We ran SevenNet-0 (machine-learned potential) on tetragonal IrCuAl4 in I422, no. 97 and found that its enthalpy of formation is -0.5 eV atom⁻¹. We ran r2SCAN+rVV10 on rhombohedral NaLiNb2O6 in R3, no. 146 (remark: doubtful: it includes the strain energy of another functional's geometry) and found that its enthalpy of formation is -2.7 eV atom⁻¹. When alpha-NiS in P63/mmc is calculated with PET-OMat-S (machine-learned potential), the enthalpy of formation is -0.3 eV atom⁻¹. As measured, it has a formation enthalpy of -92.8 kJ/mol (NiAs type, 298 K). We ran DFT-PBE on orthorhombic Cu3Sn in Pmmn, no. 59 and found that its enthalpy of formation is 0.0 eV atom⁻¹. In the lab, it shows a formation enthalpy of -32.8 kJ/mol (orthorhombic Cu3Ti type).